Task: estimate the SevenNet-0 (machine-learned potential) result for Fe3Ge2Mo3 in Pmmm (remark: doubtful: it relaxed to a cell whose proportions differ from the given one's by over 8%).
Answer: energy of formation -0.09 eV/atom

Task: estimate the rev-vdW-DF2 result for a sheet of AsBrCr in P3m1 (1L).
Answer: theoretical band gap 0.53 eV